Computed values

With r2SCAN+rVV10, we obtain for CoFeLaB$_2$ (I$\bar{4}$m2) a formation energy from the elements of -0.34 eV per atom.

Calculations on a (010)-oriented double perovskite ReFeCa$_2$O$_6$ surface (8.3-Å-thick slab) with PET-OMat-S (machine-learned potential) yield a surface energy of 1.00 J/m^2.

Calculations on AuBi2Te (R-3m, #166) with DFT (PBEsol) (remark: doubtful: it relaxed to a cell whose proportions differ from the given one's by over 8%) yield a V/N of 28.2 Å³ per atom.

With DFT (PBEsol), we obtain for the (010) surface of Ba6IrO2 (C2/m) (4.4 Å film) a surface energy of 0.37 J/m^2.

With hybrid DFT (HSE06), we obtain for a (110) slab of Al$_3$Rh$_2$Ti (slab thickness of about 8 Å, surface indexed in the ordered cell) a calculated VBM–CBM gap of 0.00 eV.

With HISS, we obtain for La5Zn2Te (I4/mcm) a density of states within about 0.4 eV of the Fermi energy of 0.795 states/eV per atom.

Calculations on a (111)-oriented Ni$_3$Rh surface (Pm$\bar{3}$m) (8.2-Å-thick slab) with hybrid DFT (HSE06) (remark: doubtful: the run may have ended in a false, metastable or unconverged electronic or spin state) yield a density of states within about 0.2 eV of the Fermi energy of 0.271 states/eV per atom, a spin polarization ratio near the Fermi energy of -24.42 % and a maximum local spin moment of 1.197 μB.

With OFR2, we obtain for neutral antisite gallium on the manganese sublattice in GaMnMg$_2$N$_4$ (Pmn2$_1$) (32 atoms per supercell, pure elements as reference) (remark: doubtful: it includes the strain energy of another functional's geometry) a defect formation energy of 1.10 eV.

With hybrid DFT (HSE06), we obtain for HgSn$_2$PbSe$_4$ (P2/m) a calculated VBM–CBM gap of 0.00 eV.

Calculations on BiCa$_2$F (P2$_1$/c) with vdW-DF3-opt1 (remark: doubtful: it includes the strain energy of another functional's geometry) yield a formation energy from the elements of -2.13 eV per atom.

With DFT (LDA), we obtain for a substitutional selenium impurity at the tellurium site (8-fold site) in SrTe$_2$ (Pnma) (12.5% Se doping) a calculated widest DOS gap near the Fermi level E$_F$ of 0.337 eV and a calculated occupied-unoccupied gap of 0.337 eV.

With DFT (r2SCAN), we obtain for a substitutional silicon impurity at the arsenic site in Ga$_3$InP$_3$As (R3m) (1/4 substitution) a ΔE$_{sub}$ of 1.40 eV.

With DFT (r2SCAN), we obtain for a (100) film of Sc3SiSe (about 15 Å thick (on the ordered crystal's own axes), with Y for the outermost Sc) a density of states within about 0.2 eV of the Fermi energy of 1.009 states/eV per atom.

With BLYP, we obtain for neutral boron in an interstitial position in InTi$_2$Ba$_3$O$_9$ (P$\bar{3}$m1) (30 atoms per supercell, pure elements as reference) (remark: doubtful: it includes the strain energy of another functional's geometry) a defect formation energy of -1.77 eV.

Calculations on a (11$\bar{2}$0)-oriented GaPt$_3$Sc$_4$ surface (R$\bar{3}$m) (6.9-Å-thick slab) with hybrid DFT (HSE06) yield a calculated VBM–CBM gap of 0.00 eV.

Calculations on ordered Hf$_{0.25}$Zr$_{0.75}$Si$_2$ (Cm) with PET-OMAD-S (machine-learned potential) yield a bulk modulus B$_0$ of 128 GPa.

Calculations on a neutral Nb vacancy in Rb2NbCl6 (Fm-3m) (36-atom cell) with DFT (r2SCAN) yield an average nearest-neighbor outward relaxation at the defect site of 0.341 angstrom and a maximum displacement of a host atom from its unrelaxed position of 0.499 angstrom.

Calculations on a (100)-oriented AuNb$_8$ surface (I4/mmm) (9.7-Å-thick slab) with hybrid DFT (HSE06) yield a calculated VBM–CBM gap of 0.00 eV.

With r2SCAN+SOC, we obtain for a substitutional iridium impurity at the silicon site in linzhiite (iron disilicide) (1/16 substitution) a density of states within about 0.4 eV of the Fermi energy of 0.331 states/eV per atom.

Calculations on Cd substituting for Lu in LuCuPbSe3 (Cmcm) (1 in 6) with DFT (PBEsol) yield a calculated widest DOS gap near the Fermi level E$_F$ of 0.848 eV and a calculated occupied-unoccupied gap of 0.000 eV.

Calculations on Rh$_3$Ta (P6$_3$/mmc) with TM (remark: doubtful: it includes the strain energy of another functional's geometry) yield a formation energy from the elements of -0.58 eV per atom.

Calculations on a (010)-oriented Sc$_3$SiSe$_2$ surface (C2/c) (11.4-Å-thick slab) with r2SCAN+SOC yield a workfunction of 3.75 eV.

Calculations on Mg$_4$TeS$_3$O$_{16}$ (P$\bar{4}$3m) with DFT (PBEsol) (remark: doubtful) yield a hole effective mass m$_h$* harmonically averaged over directions of 3.081 m₀.

With hybrid DFT (HSE06), we obtain for a (010)-oriented Sn$_2$In$_3$Mg surface (Cmmm) (21.4-Å-thick slab) a workfunction of 4.11 eV.